Computed values

formula & symmetry & case & theory & result \\
\hline
monoclinic HfO$_{2}$ & P2$_{1}$/c & Sr–N defect pair ($\mathrm{Sr_{Hf}}$–$\mathrm{N_{O}}$), q = -1, 3-coordinate O site, point group C1 & PBEsol at r2SCAN's lattice & length of the defect's N-O bond 1.523 angstrom \\
ordered Hf$_{0.5}$Zr$_{0.5}$O$_{2}$ & Pc & interstitial N atom ($\mathrm{N_{i}}$), C1-symmetry defect of charge 0 at a 3-fold coordinated oxygen site, polar orthorhombic structure with alternating (001) layers of hafnium and zirconium & DFT (r2SCAN) & length of the defect's N-O bond 1.350 angstrom; total spin magnetic moment 1 μ_B \\